{"compound": "bilayer of WSiGeN4 (N-Si-N-W-N-Ge-N from the bottom) in AbBcBbA CaAbAaC stacking", "system": "site order: bottom to top, uppercase = anion", "method": "rev-vdW-DF2", "remark": "not checked against measurements", "theoretical energy gap [eV]": 1.0}
{"compound": "layered hexagonal (held flat) AlN with Mg on 12.5% of the cation sites and Zr on 12.5% of the cation sites, with the dopants filling adjacent basal planes in turn", "system": "no applied stress or strain, modeled with an Al36Mg6Zr6N48 cell", "method": "LDA", "remark": "the same calculation in HSE06 missed its lab check", "theoretical energy gap (counting any defect levels) [eV]": 2.3}
{"compound": "Ti-site co-substituted CaTiO3 perovskite (1 Mg + 2 Nb, 8-f.u. cell)", "system": "lowest-energy configuration found, zero stress, space group P1", "method": "DD-PBE0 on r2SCAN+rVV10 geometries", "remark": "not checked against measurements", "theoretical energy gap [eV]": 4.0}
{"compound": "bilayer of HfSSe (S-Hf-Se from the bottom) in AbC BcA stacking", "system": "site order: bottom to top, uppercase = anion", "method": "rev-vdW-DF2 with spin-orbit coupling", "remark": "not checked against measurements", "theoretical energy gap [eV]": 0.4}
{"compound": "a 4-layer stack of GaS in AbbA BaaB AbbA BaaB stacking", "system": "sites lettered from the bottom, anions in capitals", "method": "rev-vdW-DF2", "remark": "not checked against measurements", "theoretical energy gap [eV]": 1.8}
{"compound": "bilayer of α-In2Se3-type Al2Te3 (fourfold side up) on α-In2Se3-type Al2Te3 (fourfold side down) in AbBcA BcAaB stacking", "system": "site order: bottom to top, uppercase = anion", "method": "rev-vdW-DF2", "remark": "not checked against measurements", "theoretical energy gap [eV]": 0.8}
{"compound": "layered hexagonal polymorph of AlN (kept unbuckled) with magnesium on 12.5% of the metal sites and 4.17% of the nitrogen sites vacant for charge balance", "system": "zero stress, one Al42Mg6N46 special quasirandom structure (SQS)", "method": "r2SCAN+rVV10", "remark": "the same calculation in HSE06 missed its lab check", "theoretical energy gap (counting any defect levels) [eV]": 0.5}
{"compound": "antipolar o-ZrO2 (Pbca)", "system": "on a (101) polar-phase template at +2% epitaxial strain, each phase in its own minimum-energy orientation", "method": "PBEsol", "remark": "not checked against measurements", "theoretical energy gap [eV]": 3.7}
{"compound": "(Be, Hf)-codoped AlN in the rocksalt structure (25% and 25% of cation sites, respectively)", "system": "zero stress, one Al24Be12Hf12N48 special quasirandom structure (SQS)", "method": "r2SCAN+rVV10", "remark": "the same calculation in HSE06 missed its lab check", "theoretical energy gap (counting any defect levels) [eV]": 2.2}
{"compound": "sphalerite-type GaN with Li and Zr occupying 12.5% and 25% of the cation sublattice, respectively", "system": "zero stress, one Ga30Zr12Li6N48 special quasirandom structure (SQS)", "method": "r2SCAN", "remark": "the same calculation in HSE06 missed its lab check", "theoretical energy gap (counting any defect levels) [eV]": 1.3}
{"compound": "superlattice of alternating (111) layers of rock-salt MgO and ZnO", "system": "2/1 cation-plane stacking, zero stress, P-3m1 symmetry", "method": "DD-PBE0 on r2SCAN+rVV10 geometries", "remark": "not checked against measurements", "theoretical energy gap [eV]": 6.0}
{"compound": "polar Pca2₁ phase of HfO2 with 6.25 cat.% Sc and compensating vacancies on 1.56% of O sites", "system": "film orientation (001), -2% biaxial strain, Hf30Sc2O63 simulation cell, one quasi-random structure", "method": "PBEsol", "remark": "not checked against measurements", "theoretical energy gap (counting any defect levels) [eV]": 3.5}
{"compound": "(Al, W) co-doped monoclinic Hf0.5Zr0.5O2 (P21/c) with 6.25% Al and 3.12% W on the cation sites", "system": "zero stress, one Zr15Hf14Al2WO64 special quasirandom structure (SQS)", "method": "HSE06 on r2SCAN+rVV10 geometries", "remark": "not checked against measurements", "theoretical energy gap (counting any defect levels) [eV]": 3.9}
{"compound": "polar Pca2₁ phase of Hf0.5Zr0.5O2 with 3.12 cat.% Sr and compensating vacancies on 1.56% of O sites", "system": "ε = 0% (biaxial), (001) film, Zr16Hf15SrO63 SQS supercell, uniform P reversal along the tetragonal-mediated path", "method": "HSE06 on r2SCAN+rVV10 geometries", "theoretical energy gap (at the transition state) [eV]": 5.4}
{"compound": "dysprosium-doped AlN, rocksalt phase, doping level 25% of cation sites", "system": "zero stress, one Al36Dy12N48 special quasirandom structure (SQS)", "method": "PBEsol", "remark": "the same calculation in HSE06 missed its lab check; 4f levels left out", "theoretical energy gap (counting any defect levels) [eV]": 1.8}
{"compound": "(Ga, Lu)-codoped AlN in the rocksalt structure (4.17% and 4.17% of cation sites, respectively)", "system": "zero stress, one Al44Ga2Lu2N48 special quasirandom structure (SQS)", "method": "HSE06 on r2SCAN+rVV10 geometries", "remark": "this method missed its lab check", "theoretical energy gap (counting any defect levels) [eV]": 5.2}
{"compound": "polar orthorhombic (Pca21) Hf0.5Zr0.5O2 with Mg on 6.25% of the cation sites and Ta on 12.5% of the cation sites", "system": "stress-free, one Hf13Zr13Ta4Mg2O64 SQS, homogeneous ferroelectric reversal along the tetragonal-mediated path", "method": "HSE06 on r2SCAN+rVV10 geometries", "remark": "the tetragonal structure is distorted", "theoretical energy gap (at the transition state) [eV]": 5.2}
{"compound": "monolayer α-In2Se3-type AlInTe3 whose planes run Te, Al, Te, In, Te from the bottom", "system": "top-tetrahedral reversed form strained to the lattice of the bottom-tetrahedral polar form", "method": "HSE06 on r2SCAN+rVV10 geometries", "remark": "not checked against measurements", "theoretical energy gap [eV]": 1.6}
{"compound": "(Mg, Mo) co-doped monoclinic HfO2 (P21/c) with 3.12% Mg and 3.12% Mo on the cation sites", "system": "zero stress, one Hf30MgMoO64 special quasirandom structure (SQS)", "method": "HSE06", "remark": "not checked against measurements", "theoretical energy gap (counting any defect levels) [eV]": 3.0}
{"compound": "wurtzite GaN with 16.7% Ca and 16.7% Si on the cation sublattice", "system": "film orientation (0001), 0% biaxial strain, Ga32Ca8Si8N48 simulation cell, one quasi-random structure", "method": "HSE06 on r2SCAN+rVV10 geometries", "remark": "this method missed its lab check", "theoretical energy gap (counting any defect levels) [eV]": 2.6}
{"compound": "Y,H-codoped polar orthorhombic Hf0.5Zr0.5O2 (Pca2₁) with Y on 6.25% of cation sites and H on 3.12% of anion sites", "system": "fully relaxed, one Hf15Zr15Y2O62H2 SQS, lowest unconstrained polarization switching pathway found for 32 f.u.", "method": "HSE06 on r2SCAN+rVV10 geometries", "theoretical energy gap (at the transition state) [eV]": 5.5}
{"compound": "polar orthorhombic (Pca21) HfO2 with Ca on 6.25% of the cation sites and Ta on 12.5% of the cation sites", "system": "zero stress, one Hf26Ta4Ca2O64 special quasirandom structure (SQS)", "method": "HSE06 on r2SCAN+rVV10 geometries", "remark": "not checked against measurements", "theoretical energy gap (counting any defect levels) [eV]": 5.0}
{"compound": "wurtzite ZnO doped with Y (12.5% of cation sites), charge-compensated by cation vacancies (6.25% of cation sites)", "system": "zero stress, single Zn39Y6O48 SQS, homogeneous polarization switching via the nonpolar h-BN-like phase", "method": "HSE06 on r2SCAN+rVV10 geometries", "remark": "includes an atom's hop to another site", "theoretical energy gap (at the transition state) [eV]": 2.8}
{"compound": "single-layer SnSe2 stacked on polar single-layer CuBiP2Se6", "system": "√3×√3-on-1×1 heterostructure, rotation angle θ = 30°, misfit strain in the polar layer, which is polarized toward the SnSe2 on its Cu-containing side", "method": "HSE06 on r2SCAN+rVV10 geometries", "remark": "not checked against measurements", "theoretical energy gap [eV]": 1.1}
{"compound": "Ca/Zr co-substituted AlN in the layered hexagonal phase, kept flat, with cation-site fractions of 8.33% and 8.33%, respectively", "system": "εxx = εyy = -3% referred to the wurtzite phase's (0001) plane, one SQS realization, Al40Ca4Zr4N48", "method": "HSE06 on r2SCAN+rVV10 geometries", "remark": "this method missed its lab check", "theoretical energy gap (counting any defect levels) [eV]": 3.5}
{"compound": "tetragonal (P42/nmc) Hf0.5Zr0.5O2", "system": "clamped to the polar phase's (011) plane at +1% biaxial strain, in its own lowest orientation, one quasi-random Hf16Zr16O64 cell", "method": "r2SCAN+rVV10", "remark": "not checked against measurements", "theoretical energy gap [eV]": 4.9}
{"compound": "MgO (rock salt) with 4 of Mg substituted by Ga plus 2 Mg-site vacancies in 16 formula units", "system": "lowest-energy arrangement identified, zero stress, space group C2/m", "method": "r2SCAN+rVV10", "remark": "not checked against measurements", "theoretical energy gap [eV]": 4.5}
{"compound": "antipolar Pbca-ZrO2 with 12.5% of the host cations replaced by gallium and 3.12% of the oxygen sites left vacant to compensate", "system": "Zr28Ga4O62 SQS supercell, one configuration, matched to the polar phase's (001) plane at -2% biaxial strain, own lowest-energy orientation", "method": "HSE06 on r2SCAN+rVV10 geometries", "remark": "not checked against measurements", "theoretical energy gap (counting any defect levels) [eV]": 5.2}
{"compound": "polar Pca2₁ phase of HfO2 with 6.25 cat.% Er and compensating vacancies on 1.56% of O sites", "system": "(001) film, -2% biaxial strain, Hf30Er2O63 SQS cell, homogeneous polarization switching with polar and spacer layers interchanged", "method": "HSE06 on r2SCAN+rVV10 geometries", "remark": "4f levels left out", "theoretical energy gap (at the transition state) [eV]": 5.3}
{"compound": "polar orthorhombic (Pca21) ZrO2 with Ba on 3.12% of the cation sites and Ta on 6.25% of the cation sites", "system": "fully relaxed, one Zr29Ta2BaO64 SQS, lowest unconstrained polarization switching pathway found for 32 f.u.", "method": "HSE06 on r2SCAN+rVV10 geometries", "theoretical energy gap (at the transition state) [eV]": 5.4}
{"compound": "anatase TiO2 with 1 Nd for Ti and 1 interstitial H in 16 formula units", "system": "lowest arrangement found, stress-free, space group Pm", "method": "DD-PBE0 on r2SCAN+rVV10 geometries", "remark": "not checked against measurements; 4f levels left out", "theoretical energy gap [eV]": 3.5}
{"compound": "layered hexagonal (held flat) GaN with Gd on 33.3% of the cation sites", "system": "clamped to the wurtzite phase's (0001) plane at 0% biaxial strain, one quasi-random Ga32Gd16N48 cell", "method": "HSE06 on r2SCAN+rVV10 geometries", "remark": "this method missed its lab check; 4f levels left out", "theoretical energy gap (counting any defect levels) [eV]": 2.4}